PBE+D3(BJ) gives CdHgPI [Pmm2] (remark: doubtful) a mean electronic relative permittivity of 8.357 and a long-wavelength refractive index (mean over directions) of 2.891.
DFT-r2SCAN predicts that a (110)-oriented CaF2-type nickel disilicide surface (9.6 Å slab) has a density of states within about 0.2 eV of the Fermi level of 0.282 states/eV per atom.
DFT (LDA) predicts that a neutral S interstitial (S_{i}) in Mo2SSe3 [P3m1, no. 156] (24-atom supercell, elemental reference states) (remark: doubtful: it includes the strain energy of another functional's geometry) has a formation energy of 2.3 eV.
MACE-MPA-0 (machine-learned potential) gives HfWCo [Fmmm, no. 69] a bulk modulus of 170 GPa.
DFT-PBEsol gives Hg substituting for Al (Hg_{Al}) in Ga3AlAs3Sb [Amm2, no. 38] (substituted fraction x = 1/4) a calculated gap between filled and empty levels of 0.000 eV.
DFT-PBE predicts that a (10-11)-oriented trigonal tellurium surface (11.6 Å slab) has a work function of 5.2 eV. In the lab, Te (A8, P3121) shows a work function of 4.76 eV (photoelectric).
r²SCAN+rVV10 gives MoPt2-type VPt2 [Immm, no. 71] a calculated band gap of 0.0 eV.
LAK predicts that Ta3NbC4 [Pm-3m, no. 221] has a density of states within about 0.4 eV of the Fermi level of 0.306 states/eV per atom and an energy of mixing from TaC and NbC in the Fm-3m structure of -2.840 meV/atom.
LDA+U predicts that WVO4 [P-6m2, no. 187] has a density of states within about 0.4 eV of the Fermi level of 0.080 states/eV per atom, a spin polarisation near the Fermi level of 44.09 % and a largest spin moment on one atom of 1.101 μB.
r²SCAN+rVV10 predicts that a sheet of 3R-MoS2 [R3m] (4 layers) has a calculated band gap of 1.0 eV.
DFT-PBEsol gives HfZr3CN3 [Amm2, no. 38] (remark: doubtful: it includes the strain energy of another functional's geometry) a formation energy of -1.7 eV/atom.
r²SCAN+D3(BJ) gives HfZrS3Te [Cm, no. 8] a formation energy of -1.7 eV/atom.
PBE+D3 predicts that a sheet of Sb2SeTe2 [R3m, no. 160] (thickness 1 layer) (remark: doubtful) has an ionization potential of 4.9 eV.
DFT-PBEsol gives Br substituting for S (Br_{S}) (next to 5 Pb and 1 Sn) in Pb5SnS3Se3 [P1, no. 1] (substituted fraction x = 1/6) (remark: doubtful) a substitution energy of 0.0 eV.
HSE06@PBE predicts that caesium hexafluoroarsenate [R-3, no. 148] has a calculated smallest direct gap of 8.272 eV.
rev-vdW-DF2 predicts that a sheet of NbWS4 [Cm, no. 8] (thickness 1 layer) has a work function of 6.1 eV.
DFT-PBE predicts that Sb substituting for Si (Sb_{Si}) (site 2 of 3) in 6H-carborundum (substituted fraction x = 1/24) has a lattice constant a of 3.116 Å, a lattice constant c of 15.27 Å, a mean distance from the doped site to its 4 nearest neighbours of 2.074 Å and a change in volume per atom of 1.932 %.
BLYP predicts that a neutral S vacancy in CuInSSe [R3m] (28-atom cell, from the pure elements) (remark: doubtful: it includes the strain energy of another functional's geometry) has a formation energy of 0.4 eV.
r²SCAN+D3(BJ) gives a sheet of W2SSe3 [C2/m, no. 12] (thickness 1 layer) an electron effective mass of 0.34 m_e.
PBE+D3(BJ) gives a sheet of SnGe2S3Se3 [P31m] (3 layers) a mean distance to the nearest neighbour of 2.508 Å, a height between the outermost atoms of 14.78 Å and a mean spacing of the layers of 5.908 Å.
DFT-r2SCAN gives Fe substituting for Ni (Fe_{Ni}) in NbNiSi [F-43m, no. 216] (substituted fraction x = 1/8) (remark: doubtful) a density of states within about 0.4 eV of the Fermi level of 0.667 states/eV per atom.
revPBE gives a (10-10)-oriented cesium cadmium tribromide surface [P63/mmc, no. 194] (6.8 Å slab) an ionization potential of 5.6 eV.
DFT (LDA) predicts that the (100) surface of Zn5S3Se2 [C2] (8.6 Å film) (remark: doubtful: it includes the strain energy of another functional's geometry) has a surface energy of 1.0 J/m2.
PET-OMat-S (machine-learned potential) predicts that a neutral Cu-on-In antisite in AgCuIn4 [I422] (24-atom cell, from the pure elements) has a formation energy of 0.5 eV.
PBE+D3(BJ) predicts that In3GaTe2Se2 [Cm, no. 8] (remark: doubtful: the gap is so narrow that the bands may be inverted) has an electron effective mass of 0.08 m_e.
DFT-PBEsol predicts that a neutral Al interstitial in GaAl4As5 [Imm2] (30-atom cell, from the pure elements) has a formation energy of 3.1 eV.
DFT-PBE gives the (110) surface of anatase-type ZrO2 [I41/amd] (7.0 Å film) an ionization potential of 5.8 eV.
DFT-PBEsol predicts that a neutral Se monovacancy (V_{Se}) in bismuth oxyselenide [I4/mmm, no. 139] (calculated in a cell of 25 atoms) has a mean outward shift of the defect site's first shell of neighbours of 0.011 Å and a largest shift of a host atom of 0.036 Å.
MACE-MPA-0 (machine-learned potential) gives NbCoPb [F-43m, no. 216] a shear modulus (Hill average) of 68.88 GPa, a Young's modulus (Hill average) of 182.3 GPa, an elastic constant C11 of 291.0 GPa, an elastic constant C12 of 112.0 GPa and an elastic constant C44 of 57.75 GPa.
PBE+D3(BJ) predicts that a sheet of BiSbSe2I2 [P21/m] (2 layers) has a hole mass (harmonic mean over directions) of 2.486 m_e.
PET-MAD-S 1.6 (machine-learned potential) predicts that a sheet of WMoSO3 has an energy of mixing from WMoO4 and WMoS4 as such sheets of 24.12 meV/atom.
DFT-PBEsol predicts that C substituting for O (C_{O}) in ferroelectric sodium nitrite (substituted fraction x = 1/16) has a substitution energy of 3.2 eV.